Computed values

formula, symmetry, system, method, average volume per atom [Å³/atom]
AuSn8Sb, No. 21, (010)-plane biaxial strain: -0.75%, SevenNet-l3i5 (machine-learned potential), 28.1